Calculated properties

r2SCAN+rVV10 run on Fr₂AgCmCl₆ (Fm3̄m) finished: size of the spin moment μS per curium atom with spin-orbit interaction included = 6.47 Bohr magnetons, total spin moment (SOC included) = 6.83 μB per formula unit
DFT-r2SCAN run on Sc₄CoSn (C2/c) finished: size of the spin moment per scandium atom with spin-orbit interaction included = 0.13 Bohr magnetons, size of the spin moment per cobalt atom with spin-orbit interaction included = 0.43 Bohr magnetons
DFT-r2SCAN run on LaYIrO₆ (P3̄1c) finished: size of the spin moment per iridium atom with spin-orbit interaction included = 1.09 Bohr magnetons, size of the spin moment per oxygen atom with spin-orbit interaction included = 0.16 Bohr magnetons
DFT-r2SCAN run on Ni₃IrPt₄ (I4/mmm) finished: size of the spin moment per nickel atom with spin-orbit interaction included = 0.91 Bohr magnetons, size of the spin moment per iridium atom with spin-orbit interaction included = 0.18 Bohr magnetons, size of the spin moment per platinum atom with spin-orbit interaction included = 0.24 Bohr magnetons, total spin moment (SOC included) = 3.66 μB per formula unit
DFT-r2SCAN run on V₃Ir₂Ga₃ (P6̄2m) finished: size of the spin moment per vanadium atom with spin-orbit interaction included = 0.86 Bohr magnetons
r2SCAN+U run on KNaNpCl6 (P-31c) finished: size of the spin moment per neptunium atom with spin-orbit interaction included = 2.73 Bohr magnetons, total spin moment (SOC included) = 2.87 μB per formula unit
r2SCAN+rVV10 run on PbHgNpCl₆ (P3̄1c) finished: size of the spin moment per neptunium atom with spin-orbit interaction included = 2.75 Bohr magnetons, total spin moment (SOC included) = 2.87 μB per formula unit
DFT-r2SCAN run on V₆AuSb (Pm3̄) finished: size of the spin moment per vanadium atom with spin-orbit interaction included = 1.34 Bohr magnetons